Calculated properties

ordered BaAl0.5Ga1.5O4 [P1] by r2SCAN meta-GGA → bulk modulus B_0 80 GPa
InAlGa2As2Sb2 [Pm] by DFT (PBEsol) → bulk modulus B_0 56 GPa
V7W [I4/mmm] by DFT (PBEsol) → bulk modulus B_0 211 GPa
MgCdZnS3 [P6_3mc] by DFT (PBEsol) → bulk modulus B_0 64 GPa
RhPt4Au4 [I4/mmm] by DFT (PBEsol) → bulk modulus B_0 231 GPa
In2Ni2Te [P-6m2] by DFT (PBEsol) → bulk modulus B_0 89 GPa
Ti2NbFe2Pd [I4/mmm] by MACE-MPA-0 (machine-learned potential) → bulk modulus B_0 159 GPa
Ca3Se2Te [P-3m1] by DFT (PBEsol) → bulk modulus B_0 48 GPa
Cd2HgSSe2 [P1] by Stillinger-Weber (force field) → bulk modulus B_0 56 GPa
SnSi4C [Imm2] by PET-OMat-S (machine-learned potential) → bulk modulus B_0 92 GPa
Mg6Se5O [P31m] by DFT (PBEsol) → bulk modulus B_0 55 GPa
LaLuY2O6 [Pm] by GAM → bulk modulus B_0 122 GPa
Hf3ZrO8 [I-42m] by r2SCAN meta-GGA → bulk modulus B_0 202 GPa
WTiRuNi [Pmmm] by PET-OMat-S (machine-learned potential) → bulk modulus B_0 217 GPa
SnSi2 [C2/m] by r2SCAN meta-GGA → bulk modulus B_0 74 GPa
YGaO2S [P4mm] by HSE06 hybrid DFT → bulk modulus B_0 117 GPa